Computed values

Within DLPNO-CCSD(T)/CBS//B3LYP-D4 plus ωB97M-V/SMD solvation, the aqueous Si–O cleavage reaction between NH<sub>2</sub>OH (reacting at its O site) and Si(OH)F<sub>2</sub>-OSiH<sub>3</sub> (a molecular model of SiO<sub>2</sub>) (associative attack at 1 molar etchant, with 3 more water molecules included explicitly) (remark: this method missed its lab check) is found to have a Gibbs free energy barrier at 25 °C (largest rise from the reactants or any preceding minimum, including off-path minima) of 77.9 kJ/mol and a log10 of the Eyring rate constant per bond (s⁻¹) at 25 °C and 1 M etchant of -0.9.
Within LC-ωPBE-D3(BJ)/SMD//B3LYP-D4, the wet-etch step in which HF in water breaks the In-N bond of the InN cluster model In(OH)F(H<sub>2</sub>O)-NHIn(OH)<sub>2</sub>(H<sub>2</sub>O) (3 additional explicit H₂O, etchant at 1 mol L⁻¹, path starting with binding of the new group at the metal center) (remark: this method missed its lab check; the metal has fewer neighbors than in many solids, so may react far more easily than its film; the metal may hold too few waters; ωB97M-V's barriers on metals are below measured ones; forms with a further bridge, which can be much lower, were left out) is found to have a Gibbs free energy of activation ΔG‡ at 25 °C for the greatest climb from the reactants or any previously reached minimum of 61.7 kJ/mol and a log10 of the Eyring rate constant per bond (s⁻¹) at 25 °C and 1 M etchant of 2.0.
the aqueous cleavage of the Si-O bond of Si(CH2SiH3)(OH)2-OSiH3 (a cluster model of a low-k film or a silane's monolayer) by water (3 further explicit waters, in pure water, associative path) was studied in r2SCAN-D4/SMD//B3LYP-D4 (remark: this method missed its lab check), where its Gibbs free energy of activation ΔG‡ at 25 °C for the greatest climb from the reactants or any previously reached minimum equals 87.5 kJ/mol and its base-10 logarithm of the per-bond Eyring rate (s⁻¹) in neat water at 25 °C equals -2.5.
OH⁻-mediated Si–O bond scission in the SiO<sub>2</sub> model cluster SiF<sub>3</sub>-OSiH<sub>3</sub> in water (associative attack at 1 molar etchant, with 3 more water molecules included explicitly) was studied in r2SCAN-D4/SMD//B3LYP-D4 (remark: this method missed its lab check), where its Gibbs free energy of activation ΔG‡ at 25 °C for the greatest climb from the reactants or any previously reached minimum equals 54.9 kJ/mol and its log10 of the Eyring rate constant per bond (s⁻¹) at 25 °C and 1 M etchant equals 3.2.